When triclinic IrCsHBr6 (space group P1) is calculated with r2SCAN+rVV10 shifted to the HSE06 gap, the theoretical E_onset − Eg is 0.00 eV, the direct absorption edge (α = 10 μm⁻¹) is 0.99 eV, the coefficient of direct absorption for 589 nm light is 13 per μm and the maximum theoretical PV efficiency for a 0.5-micrometer-thick absorber (direct absorption only) is 31.0 %.

We ran r2SCAN+rVV10 shifted to the HSE06 gap on C8H6Br2CuN2 (space group C2/m) and found that its theoretical E_onset − Eg is 0.03 eV, its direct absorption edge (α = 10 μm⁻¹) is 2.72 eV, its coefficient of direct absorption for 589 nm light is 0.00 per μm and its maximum theoretical PV efficiency for a 0.5-micrometer-thick absorber (direct absorption only) is 6.3 %.

We ran r2SCAN shifted to the HSE06 gap on orthorhombic MoCu2O4 (space group Fddd) and found that its theoretical E_onset − Eg is 0.17 eV, its direct absorption edge (α = 10 μm⁻¹) is 2.61 eV, its coefficient of direct absorption for 589 nm light is 0.00 per μm and its maximum theoretical PV efficiency for a 0.5-micrometer-thick absorber (direct absorption only) is 16.6 %.

We ran r2SCAN+rVV10 shifted to the HSE06 gap on tetragonal Mg2NaCsSb2 (space group P4mm) and found that its theoretical E_onset − Eg is 0.13 eV, its direct absorption edge (α = 10 μm⁻¹) is 2.38 eV, its coefficient of direct absorption for 589 nm light is 4.9 per μm and its maximum theoretical PV efficiency for a 0.5-micrometer-thick absorber (direct absorption only) is 27.3 %.

When monoclinic Ru2Gd5O12 (space group C2/m) is calculated with r2SCAN shifted to the HSE06 gap, the theoretical E_onset − Eg is 0.12 eV, the direct absorption edge (α = 10 μm⁻¹) is 2.29 eV, the coefficient of direct absorption for 589 nm light is 0.00 per μm and the maximum theoretical PV efficiency for a 0.5-micrometer-thick absorber (direct absorption only) is 17.2 %.

When monoclinic SnLiCsAs2 (space group C2/m) is calculated with r2SCAN+rVV10 shifted to the HSE06 gap, the theoretical E_onset − Eg is 0.09 eV, the direct absorption edge (α = 10 μm⁻¹) is 2.45 eV, the coefficient of direct absorption for 589 nm light is 5.8 per μm and the maximum theoretical PV efficiency for a 0.5-micrometer-thick absorber (direct absorption only) is 21.6 %.

We ran r2SCAN+rVV10 shifted to the HSE06 gap on triclinic C10H12N2O (space group P-1) and found that its theoretical E_onset − Eg is 0.14 eV, its direct absorption edge (α = 10 μm⁻¹) is 3.79 eV, its coefficient of direct absorption for 589 nm light is 0.00 per μm and its maximum theoretical PV efficiency for a 0.5-micrometer-thick absorber (direct absorption only) is 0.3 %.

When GdI2 (space group P63/mmc) is calculated with r2SCAN+rVV10 shifted to the HSE06 gap, the theoretical E_onset − Eg is 1.25 eV, the direct absorption edge (α = 10 μm⁻¹) is 2.32 eV, the coefficient of direct absorption for 589 nm light is 0.82 per μm and the maximum theoretical PV efficiency for a 0.5-micrometer-thick absorber (direct absorption only) is 8.8 %.

We ran r2SCAN+U shifted to the HSE06 gap on CoMnO4 (space group C2/c) and found that its theoretical E_onset − Eg is 0.15 eV, its direct absorption edge (α = 10 μm⁻¹) is 3.11 eV, its coefficient of direct absorption for 589 nm light is 0.00 per μm and its maximum theoretical PV efficiency for a 0.5-micrometer-thick absorber (direct absorption only) is 8.3 %.

We ran r2SCAN+rVV10 shifted to the HSE06 gap on monoclinic TiFrTe2 (space group C2/c) and found that its theoretical E_onset − Eg is 0.41 eV, its direct absorption edge (α = 10 μm⁻¹) is 2.85 eV, its coefficient of direct absorption for 589 nm light is 0.31 per μm and its maximum theoretical PV efficiency for a 0.5-micrometer-thick absorber (direct absorption only) is 14.2 %.

We ran r2SCAN+U shifted to the HSE06 gap on monoclinic V6O11F (space group Pm) and found that its theoretical E_onset − Eg is 0.26 eV, its direct absorption edge (α = 10 μm⁻¹) is 1.43 eV, its coefficient of direct absorption for 589 nm light is 32 per μm and its maximum theoretical PV efficiency for a 0.5-micrometer-thick absorber (direct absorption only) is 25.2 %.

When orthorhombic ScTl2IO8 (space group Cmmm) is calculated with r2SCAN shifted to the HSE06 gap, the theoretical E_onset − Eg is 0.63 eV, the direct absorption edge (α = 10 μm⁻¹) is 3.58 eV, the coefficient of direct absorption for 589 nm light is 0.00 per μm and the maximum theoretical PV efficiency for a 0.5-micrometer-thick absorber (direct absorption only) is 11.3 %.

We ran r2SCAN+rVV10 shifted to the HSE06 gap on rhombohedral Bi2TeSe2 (space group R3m) and found that its theoretical E_onset − Eg is 0.30 eV, its direct absorption edge (α = 10 μm⁻¹) is 1.71 eV, its coefficient of direct absorption for 589 nm light is 35 per μm and its maximum theoretical PV efficiency for a 0.5-micrometer-thick absorber (direct absorption only) is 21.9 %.

We ran r2SCAN shifted to the HSE06 gap on trigonal V2PuRb3O8 (space group P-3m1) and found that its theoretical E_onset − Eg is 0.11 eV, its direct absorption edge (α = 10 μm⁻¹) is 2.83 eV, its coefficient of direct absorption for 589 nm light is 0.00 per μm and its maximum theoretical PV efficiency for a 0.5-micrometer-thick absorber (direct absorption only) is 12.2 %.

We ran r2SCAN+rVV10 shifted to the HSE06 gap on monoclinic ScCa2NaTe4 (space group P2/m) and found that its theoretical E_onset − Eg is 1.02 eV, its direct absorption edge (α = 10 μm⁻¹) is 2.52 eV, its coefficient of direct absorption for 589 nm light is 0.77 per μm and its maximum theoretical PV efficiency for a 0.5-micrometer-thick absorber (direct absorption only) is 17.6 %.

When orthorhombic PuLaS3 (space group Pnma) is calculated with r2SCAN shifted to the HSE06 gap, the theoretical E_onset − Eg is 0.12 eV, the direct absorption edge (α = 10 μm⁻¹) is 1.92 eV, the coefficient of direct absorption for 589 nm light is 9.0 per μm and the maximum theoretical PV efficiency for a 0.5-micrometer-thick absorber (direct absorption only) is 29.2 %.

We ran r2SCAN+rVV10 shifted to the HSE06 gap on triclinic C18H10N2O (space group P-1) and found that its theoretical E_onset − Eg is 0.06 eV, its direct absorption edge (α = 10 μm⁻¹) is 2.71 eV, its coefficient of direct absorption for 589 nm light is 0.00 per μm and its maximum theoretical PV efficiency for a 0.5-micrometer-thick absorber (direct absorption only) is 9.8 %.

We ran r2SCAN shifted to the HSE06 gap+SOC on YBi2O4I (space group P4/mmm) and found that its theoretical E_onset − Eg is 0.33 eV, its direct absorption edge (α = 10 μm⁻¹) is 3.07 eV, its coefficient of direct absorption for 589 nm light is 1.2 per μm and its maximum theoretical PV efficiency for a 0.5-micrometer-thick absorber (direct absorption only) is 16.9 %.

We ran r2SCAN shifted to the HSE06 gap on tetragonal CuGdOTe (space group P4/nmm) and found that its theoretical E_onset − Eg is 0.49 eV, its direct absorption edge (α = 10 μm⁻¹) is 3.45 eV, its coefficient of direct absorption for 589 nm light is 0.00 per μm and its maximum theoretical PV efficiency for a 0.5-micrometer-thick absorber (direct absorption only) is 8.1 %.

When 2H-molybdenum diselenide (space group P6_3/mmc) is calculated with r2SCAN+rVV10 shifted to the HSE06 gap, the theoretical E_onset − Eg is 0.40 eV, the direct absorption edge (α = 10 μm⁻¹) is 1.90 eV, the coefficient of direct absorption for 589 nm light is 14 per μm and the maximum theoretical PV efficiency for a 0.5-micrometer-thick absorber (direct absorption only) is 18.9 %.

We ran r2SCAN shifted to the HSE06 gap on tetragonal ordered Ba0.5Sr0.5H2 (space group P4/mmm) and found that its theoretical E_onset − Eg is 1.36 eV, its direct absorption edge (α = 10 μm⁻¹) is 3.91 eV, its coefficient of direct absorption for 589 nm light is 0.00 per μm and its maximum theoretical PV efficiency for a 0.5-micrometer-thick absorber (direct absorption only) is 2.0 %.

When RbAgNpTe3 (space group Cmcm) is calculated with r2SCAN+rVV10 shifted to the HSE06 gap, the theoretical E_onset − Eg is 0.27 eV, the direct absorption edge (α = 10 μm⁻¹) is 1.73 eV, the coefficient of direct absorption for 589 nm light is 18 per μm and the maximum theoretical PV efficiency for a 0.5-micrometer-thick absorber (direct absorption only) is 25.1 %.

We ran r2SCAN+rVV10 shifted to the HSE06 gap on W2MoSe6 (space group P3m1) and found that its theoretical E_onset − Eg is 0.41 eV, its direct absorption edge (α = 10 μm⁻¹) is 2.07 eV, its coefficient of direct absorption for 589 nm light is 12 per μm and its maximum theoretical PV efficiency for a 0.5-micrometer-thick absorber (direct absorption only) is 20.1 %.

We ran r2SCAN shifted to the HSE06 gap on triclinic AgTi4P6O24 (space group P-1) and found that its theoretical E_onset − Eg is 0.16 eV, its direct absorption edge (α = 10 μm⁻¹) is 1.51 eV, its coefficient of direct absorption for 589 nm light is 9.8 per μm and its maximum theoretical PV efficiency for a 0.5-micrometer-thick absorber (direct absorption only) is 28.3 %.